Ba2Ta2O7 (Cmcm), Cs substituting for Ba (12-fold site), 1 in 8 | r²SCAN+D3(BJ) | net spin moment of the cell: 0.993 μB | largest spin moment on one atom: 0.062 μB